Calculated properties

orpiment (As₂S₃) (P2₁/c, No. 14), at the r2SCAN+rVV10 geometry by r²SCANh -> computed smallest valence-to-conduction band separation at the same k-point 2.94 eV [measured: As2S3 (phase not stated): smallest direct gap 2.9 eV (single crystal, 10 K, strong direct-transition edge, optical absorption)]